DFT results

beta-gallium oxide, complex formed by a vacancy on the Ga sublattice and a Hf atom occupying a Ga lattice site, charge -1, spin 1/2, on the Ga site with 4 O at a mean 1.84 Å and the Ga site with 4 O at a mean 1.84 Å, about Cs symmetry, nucleus: Hf with 6 O at 2.04 to 2.08 Å, part of the defect, 3.74 Å from the atom with the most spin | r²SCAN on HSE06 geometries (remark: this charge is never the stable one; the isotropic part lacks core polarization) | isotropic hyperfine coupling constant of ¹⁷⁷Hf -0.49 MHz | ¹⁷⁷Hf anisotropic hyperfine parameter b (A∥ = a + 2b) 0.07 MHz
non-crystalline In–Ga–Zn oxide with [In]:[Ga]:[Zn] = 1:2:1, O atom (bonded to 2 In and 1 Ga at 1.85 to 2.12 Å), quenched sample no. 7, free of defects | HSE06 on r²SCAN geometries (remark: such values missed their lab check; a learned potential made the glass) | C_Q(¹⁷O) 6.05 MHz
clean In₀.₅Ga₀.₅As(110) surface, etch step (*AsH)(*Br)2GaBr → the surface without it + GaBr3(g) (GaBr3 leaving; once the site has reacted with 3 HBr), A = 1.46 nm² per surface cell | HSE06-D3(BJ)//r²SCAN+rVV10 (remark: not checked against measurements; no saddle was found; the alloy is an ordered stand-in) | kinetic barrier 1.98 eV
α-cristobalite SiO2(101) with 4.9 OCH3 per nm², one impact of a neutral 50 eV Ar atom, incident along the normal, on a line that passes 2.00 Å from H 1.9 Å above the top and 1.51 Å from H 0.6 Å above the top, slab at 0 K | r²SCAN molecular dynamics (remark: the slab is thin for this impact; one trajectory, not a mean) | largest depth attained by Ar along the inward normal from the uppermost host atom (negative above it) 5.29 Å